Simulation summary

MnSnO4 in P2/c, No. 13 | r2SCAN+U+rVV10 | calculated density: 6.33 g/cm^3
CrB in Cmcm, No. 63 | derived from the RPA on formation and cohesion (on r2SCAN's orbitals) | negative of the RPA specific enthalpy of formation: 1.474 kJ/g
ScSb3S6 in C2/m, No. 12 | r2SCAN+rVV10 | average volume per atom: 23.9 Å3/atom
NaSmS2 in R-3m | r²SCAN | formation energy per atom: -2.11 eV per atom